DFT results

## ZrTi₂GeO₈ [P2, no. 3], under uniaxial strain of -1.5% in the [010] direction
DFT-PBEsol results
remark: doubtful
reciprocal of the direction-averaged inverse hole effective mass: 4.088 m₀

## LaYAl2O6 [I-42m]
DFT-PBEsol results
reciprocal of the direction-averaged inverse hole effective mass: 1.058 m₀

## ScGaB₂N₄ [P4̄2m, no. 111], under uniaxial strain of +1.6% in the [110] direction
SCAN results
reciprocal of the direction-averaged inverse hole effective mass: 1.258 m₀
strain energy per atom: 2.015 meV/atom
uniaxial stress σ (positive in tension): 4.710 GPa

## Ba2ZrSnO6 [Fm-3m]
optB88-vdW results
remark: doubtful
reciprocal of the direction-averaged inverse hole effective mass: 1.273 m₀

## HfZr₂TiO₈ [P4̄m2, no. 115]
DFT-r2SCAN results
remark: doubtful
reciprocal of the direction-averaged inverse hole effective mass: 1.562 m₀

## Cd₃HgZn₂S₆ [Cm, no. 8]
LAK results
reciprocal of the direction-averaged inverse hole effective mass: 0.475 m₀

## InGaAl₂N₄ [Pm, no. 6]
DFT-PBEsol results
reciprocal of the direction-averaged inverse hole effective mass: 0.542 m₀

## SiGe [C2/m, no. 12], +0.75% biaxial strain parallel to (100)
DFT-PBEsol results
reciprocal of the direction-averaged inverse hole effective mass: 0.118 m₀

## β-silicon nitride [P6₃/m, no. 176], under uniaxial strain of +1.2% in the [11̄00] direction
DFT-PBEsol results
reciprocal of the direction-averaged inverse hole effective mass: 0.989 m₀
strain energy per atom: 1.469 meV/atom
uniaxial stress σ (positive in tension): 3.727 GPa

## BaMgFeH₆ [F4̄3m, no. 216]
DFT (LDA) results
remark: doubtful
reciprocal of the direction-averaged inverse hole effective mass: 6.264 m₀

## Cd5ZnS5Se [P2], -3% uniaxial strain along [001]
DFT-PBEsol results
reciprocal of the direction-averaged inverse hole effective mass: 0.275 m₀
strain energy per atom: 2.474 meV/atom
uniaxial stress σ (positive in tension): -0.986 GPa

## InGa₂AlO₆ [Cm, no. 8], pressure: 9 GPa
DFT-PBE results
remark: doubtful
reciprocal of the direction-averaged inverse hole effective mass: 2.323 m₀

## In2GaP3 [Imm2]
DFT-PBEsol results
reciprocal of the direction-averaged inverse hole effective mass: 0.147 m₀

## TiGeO₄ [Pmmm, no. 47], +2% strain along [100], no Poisson relaxation
WC results
reciprocal of the direction-averaged inverse hole effective mass: 1.710 m₀

## HfF₂I₂ [Cmmm, no. 65]
vdW-DF-C09 results
reciprocal of the direction-averaged inverse hole effective mass: 0.720 m₀

## Pb₃Ti₂SnO₉ [P4/mmm, no. 123], pressure: 12 GPa
DFT-r2SCAN results
remark: doubtful
reciprocal of the direction-averaged inverse hole effective mass: 0.472 m₀

## NaLi2Bi3S6 [C2/m], -1.5% biaxial strain in the (010) plane
DFT-PBE results
remark: doubtful
reciprocal of the direction-averaged inverse hole effective mass: 0.687 m₀

## Sc₃InN₄ [R3̄m, no. 166], +1.6% biaxial strain parallel to (0001)
DFT-PBE results
reciprocal of the direction-averaged inverse hole effective mass: 0.556 m₀
strain energy per atom: 7.850 meV/atom
average of the two in-plane principal stresses (tension taken as positive): 6.648 GPa

## Ga₄P₃As [Cm, no. 8]
DFT-PBE results
reciprocal of the direction-averaged inverse hole effective mass: 0.178 m₀

## BaSrZr₂O₆ [Amm2, no. 38], under uniaxial strain of -1.2% in the [001] direction
DFT (LDA) results
reciprocal of the direction-averaged inverse hole effective mass: 1.229 m₀

## rutile tin dioxide [P4₂/mnm, no. 136], -0.75% biaxial strain parallel to (110)
GLLB-SC results
reciprocal of the direction-averaged inverse hole effective mass: 1.659 m₀

## Sc₄GeO₈ [C2/m, no. 12]
DFT (LDA) results
remark: doubtful
reciprocal of the direction-averaged inverse hole effective mass: 6.482 m₀

## Sc2TaNbO8 [C2], on the lattice of Y2TaNbO8
LAK results
reciprocal of the direction-averaged inverse hole effective mass: 1.726 m₀

## Mg₂TiSiO₆ [Cm, no. 8]
vdW-DF-cx results
reciprocal of the direction-averaged inverse hole effective mass: 3.522 m₀

## Ga₅AlAs₆ [Cm, no. 8]
DFT-PBE results
reciprocal of the direction-averaged inverse hole effective mass: 0.075 m₀

## GaAlPSb [Pmm2]
DFT-r2SCAN results
reciprocal of the direction-averaged inverse hole effective mass: 0.178 m₀

## MgSiV₂O₈ [Amm2, no. 38]
DFT-PBE results
reciprocal of the direction-averaged inverse hole effective mass: 2.526 m₀

## WMoSe2Te2 [P-6m2], +0.75% biaxial strain in the (0001) plane
rSCAN results
remark: doubtful: the gap is so narrow that the bands may be inverted
reciprocal of the direction-averaged inverse hole effective mass: 0.608 m₀

## SnSiO₄ [P2, no. 3]
DFT-r2SCAN results
reciprocal of the direction-averaged inverse hole effective mass: 5.366 m₀

## α-lithium aluminate, -0.75% biaxial strain parallel to (0001)
DFT-PBEsol results
reciprocal of the direction-averaged inverse hole effective mass: 1.696 m₀
strain energy per atom: 1.630 meV/atom
average of the two in-plane principal stresses (tension taken as positive): -3.834 GPa

## YInAl2N4 [P4/mmm]
DFT-PBEsol results
remark: doubtful
reciprocal of the direction-averaged inverse hole effective mass: 0.713 m₀

## tausonite (strontium titanate), pressure: 3 GPa
DFT-PBE results
remark: doubtful
reciprocal of the direction-averaged inverse hole effective mass: 1.138 m₀